First-principles data

- Na1 Rh1 Te2 (#166): LAK mean atomic volume 26.6 Å3/atom
- Be1 Hg1 Mg2 S6 Zn2 (#5): PBEsol CBM effective mass 0.21 m0
- Ge1 O4 Ti1 (#119), -1.2% biaxial strain in the (110) plane: PBEsol+U E$_{strained}$ − E$_{unstrained}$ 2.690 meV/atom, ⟨σ$_∥$⟩ (tension positive) -3.071 GPa
- Al4 C1 N2 O1 (#121), at 12 GPa: r²SCAN lowest zone-center optical phonon frequency (negative if imaginary) 321.6 cm^-1, lattice thermal conductivity (κ$_{xx}$ + κ$_{yy}$ + κ$_{zz}$)/3 at 300 K 152.7 W/mK, phonon thermal conductivity κ$_{ph}$ in the plane normal to c at 300 K 154.1 W/mK, phonon thermal conductivity along the c-axis at 300 K 150.0 W/mK, directionally averaged lattice thermal conductivity at 300 K without isotope scattering 153.0 W/mK
- Al2 As5 In5 Sb2 (#160): r²SCAN ΔE$_f$ -0.36 eV atom⁻¹
- beta-GaS (#194): evGW0@r2SCAN calculated band gap E$_g$ 2.92 eV [observed: band gap = 2.5 eV]
- HfNbW2C4 (Pmm2): PBEsol lowest zone-center optical phonon frequency (negative if imaginary) 58.56 cm^-1
- Pb1 S4 Sr2 (#11), on the lattice of Sr2GeS4: PBEsol lowest zone-center optical phonon frequency (negative if imaginary) -83.83 cm^-1
- Cu2IrZn (P4/mmm): r²SCAN ΔE$_f$ -0.10 eV atom⁻¹
- Hf1 Se2 Te2 Zr1 (#8), -1.5% biaxial strain in the (100) plane: rVV10 (remark: without LO-TO splitting) maximum zone-center phonon frequency (no LO-TO splitting) 222 cm^-1
- ordered Cd$_{0.2}$Zn$_{0.8}$O (#160), +1% biaxial strain in the (0001) plane: r²SCAN (remark: without LO-TO splitting) maximum zone-center phonon frequency (no LO-TO splitting) 576 cm^-1
- Ag1 Mo1 (#38): PET-OMat-S (machine-learned potential) shear modulus (VRH average) 53.43 GPa, Hill-averaged Young's modulus 140.0 GPa, Poisson's ratio from the Hill-averaged bulk and shear moduli 0.310, longitudinal wave speed c$_L$ in a polycrystal 4.418 km s⁻¹, v$_t$ (polycrystal) 2.316 km s⁻¹, θ$_D$^el 300.0 K
- Co6 Nb1 Sn3 Zr2 (#71): PET-OMat-S (machine-learned potential) lowest zone-center optical phonon frequency (negative if imaginary) 87.74 cm^-1
- ZnSnPAs (I212121): PET-MAD-S 1.6+D3(BJ) (machine-learned potential) bulk elastic modulus 64 GPa
- Li1 P1 Sr1 (#129): r²SCAN mean atomic volume 21.8 Å3/atom
- Au9 Nb2 Ti1 (#164): r2SCAN+D3(BJ)-ATM magnetic moment per atom 0.63 Bohr magnetons per atom
- Al1 La1 Zn3 (#107): GAM mean density of states in a window of roughly ±0.2 eV centred on E$_F$ 0.477 states/eV per atom
- Li1 Rh1 S2 (#164): r2SCAN+D3(BJ)-ATM hole eff. mass (directional harmonic avg.) 1.212 m0
- Al1 Ga1 Se4 Sr1 (#125): PBEsol+D3 ΔE$_f$ -1.22 eV atom⁻¹
- Ga7AlN5As3 (P3m1), -1.5% biaxial strain in the (0001) plane: HSE06 calculated band gap E$_g$ 0.00 eV
- Co1 Mn2 Ni9 (#164): r²SCAN lowest zone-center optical phonon frequency (negative if imaginary) 127.6 cm^-1
- Cd4ZnSe2Te3 (Imm2): Stillinger-Weber (force field) bulk elastic modulus 48 GPa
- As1 Ca1 Mg2 P1 (#156): PET-MAD-S 1.6 (machine-learned potential) mean atomic volume 22.4 Å3/atom
- K1 Sc1 Te2 (#164): PET-OMAD-S (machine-learned potential) lowest zone-center optical phonon frequency (negative if imaginary) 88.93 cm^-1